Calculations on NbRuZr2 (P4/mmm) with r2SCAN meta-GGA yield an interband ε_2 at 3 eV of 19 and an interband ε_2 at 5 eV of 13. Calculations on Ag3Al2Ga3 (C2/m) with r2SCAN meta-GGA yield an interband ε_2 at 3 eV of 12 and an interband ε_2 at 5 eV of 2.8. With r2SCAN meta-GGA, we obtain for P3ScY2 (P-3m1) an interband ε_2 at 3 eV of 9.8 and an interband ε_2 at 5 eV of 8.0. With r2SCAN meta-GGA, we obtain for Nb4InSnC2 (P-6m2) an interband ε_2 at 3 eV of 17 and an interband ε_2 at 5 eV of 14.